Calculated properties

According to r²SCAN, the (10-11) surface of Zr8Re (R-3) has a surface energy of 1.6 J/m2.